Formula, Symmetry, Functional, Free-carrier plasma energy without interband screening [eV], Lowest volume plasmon energy Ep [eV], Solar energy absorption of an opaque layer [%], Luminous transmittance of a 10 nm thick film [%], Spectral extent of optical hyperbolicity [eV], Interband ε2 averaged over 800–2500 nm
Ti₄AsPN₂, "P6̄m2, hexagonal", r2SCAN, 2.84, 17.29, 42, 20, 0.00, 41